Computed values

## CdZnO2 (P3m1), +1.5% biaxial strain in the (0001) plane, other dimensions held
MACE-MPA-0 (machine-learned potential) results
elastic strain energy: 4.384 meV atom⁻¹
average in-plane stress (tensile positive): 3.106 GPa

## WMoO6 (P4/nmm), P = 2.5 GPa
r²SCAN results
relative volume change: -1.794 %

## NbP (I41md), +0.5% biaxial strain in the (001) plane
MACE-MPA-0 (machine-learned potential) results
minimum optical phonon frequency ω_min at the Γ point (imaginary modes negative): 136.1 1/cm

## BiScSeTe2, atomically thin sheet
PBE results
remark: doubtful
ionization energy: 5.93 eV

## HfRuMoN3 (I4mm)
PBEsol results
mean atomic volume: 10.6 Å3/atom

## ScBP2 (Amm2), P = 8 GPa
PBEsol results
maximum first-shell bond length around boron: 1.960 Å
relative volume change: -8.710 %

## TaNbW2S8 (Pmm2), under biaxial strain of +4.5% in the (010) plane
PBE+D3(BJ) results
remark: doubtful
density of states within about 0.4 eV of the Fermi energy: 0.398 states/eV per atom

## CsY2CAs (P4mm)
WC results
remark: doubtful
average electron effective mass: 0.63 m_0

## PbMgSeTe (R3m)
rVV10 results
mass density: 5.434 g/cm^3
average nearest-neighbor distance: 2.732 Å
lattice parameter along the a axis: 4.428 Å
c lattice constant: 23.65 Å
average of the 4 shortest interatomic distances from the Mg site: 2.753 Å

## Ba2LaTaO6 (C2/m)
TPSS results
remark: doubtful: it includes the strain energy of another functional's geometry
E_form: -3.12 eV per atom

## TiNbO4 (P21)
MACE-MPA-0 (machine-learned potential) results
Voigt–Reuss–Hill shear modulus: 67.76 GPa
VRH Young's modulus: 182.1 GPa
Poisson's ratio (Hill): 0.344
v_L (polycrystal): 7.324 km/s
polycrystalline shear wave velocity: 3.575 km/s
elastic-constant Debye temperature T_D: 542.8 K

## TaNb5Mo6Al4 (C2), under biaxial strain of +2.4% in the (001) plane
r²SCAN results
lattice parameter along the a axis: 7.317 Å
lattice parameter b: 7.334 Å
c lattice constant: 10.00 Å
mass density: 8.223 g/cm^3
average nearest-neighbor distance: 2.607 Å
shortest center-to-vertex distance in the Ta coordination polyhedron: 2.519 Å

## Fe3CoB4 (Pm), under biaxial strain of -0.75% in the (001) plane
PBE results
mean atomic volume: 7.9 Å3/atom

## In2AlGaS6 (R3)
PBE results
mass density: 4.223 g/cm^3
average nearest-neighbor distance: 2.443 Å
lattice parameter along the a axis: 6.412 Å
c lattice constant: 17.18 Å
average of the 4 shortest interatomic distances from the S site: 2.570 Å

## SbGaSeTe2 (R3m)
PBE+D3(BJ) results
mean atomic volume: 27.0 Å3/atom

## cubic rubidium selenide, P = 2 GPa
SCAN results
calculated bandgap energy: 2.34 eV